Within DD-PBE0 on HSE06 geometries, C on O's site next to a vacancy of O in monoclinic ZrO2 [P21/c] (charge +1, spin 1/2, on the O site with 4 Zr at a mean 2.21 Å and the O site with 3 Zr at a mean 2.09 Å, about C1 symmetry, nucleus: Zr with 6 O at 2.07 to 2.24 Å and 1 C at 2.38 Å, 2.38 Å from the atom with the most spin) (remark: this charge is never the stable one) is found to have a quadrupolar coupling constant of ⁹¹Zr of -22.7 MHz and a net spin within the atom's Voronoi cell of 0.049 electrons.